Calculated properties

Crystal	Space group	Method	ΔE_f [eV atom⁻¹]
Sr₂Cu₃O₂(BO₃)₂	C2/m	DFT (r2SCAN)	-2.01